Computed values

Calculations on a (100) slab of tetragonal OsK2RbO4 [I-4m2, #119] (film 9.5 angstroms in thickness) with r2SCAN+rVV10 yield a theoretical band gap of 0.00 eV.
Calculations on an atomically thin sheet of SiSSe [P2<sub>1</sub>/c, #14] (3 layers) with HSE06+D3 (remark: doubtful: the cell may not be fully relaxed) yield a theoretical band gap of 3.91 eV.